## dicobalt hexacarbonyl tert-butylacetylene adsorbed on α-cristobalite SiO2(101) with 4.9 Si-CH3 per nm², coverage 0.61 per nm², intact
HSE06-D3//r²SCAN+rVV10 results
remark: not checked against measurements
energy of adsorption, negative when adsorption is favorable: -0.64 eV

## ZrCl₄ adsorbed on chlorinated m-HfO₂(1̄11) (2.3 nm⁻² terminal Cl, 6.9 nm⁻² bridging Cl), coverage 0.76 per nm², intact
r²SCAN+rVV10 results
remark: not checked against measurements
energy of adsorption, negative when adsorption is favorable: -0.57 eV

## 1-dimethylamino-2-propanol adsorbed on hydroxylated α-Al2O3(0001), with 15.3 bridging OH per nm², coverage 0.73 per nm², intact
ωB97M-V//r²SCAN+rVV10 results
remark: not checked against measurements
energy of adsorption, negative when adsorption is favorable: -1.04 eV

## SiH3(NMe2) adsorbed on Si(100)-(2×1), with one OH and one H on each dimer, and every OH on the same side of the row, coverage 0.85 per nm², intact
CCSD(T)-corrected RPA+rSE//r²SCAN+rVV10 results
remark: not checked against measurements
energy of adsorption, negative when adsorption is favorable: -0.58 eV